{"compound": "orthorhombic Y3Al2Sn2", "space_group": "Immm", "method": "r2SCAN", "average interband ε₂ between 800 and 2500 nm": 16}